DFT results

Crystal, Space group, System, Functional, Remark, Net magnetic moment [μB per atom]
Cr₂Mn₃Al, #123, "(1 1 0) facet, 4.0 Å slab", GGA-PBEsol, doubtful, 0.46
PuPd₂Si₂, #139, "(1 0 0) facet, 8.1 Å slab", GGA-PBEsol, not the ground state, 1.11
MnNiSTe, #160, -, r²SCAN, -, 0.90
La₃IrNi₂Zn₃, -, "(10-10) surface slab, thickness ≈ 12 Å, indices referred to the ordered cell, Sm substituted for the outermost La", GGA-PBEsol, -, 0.67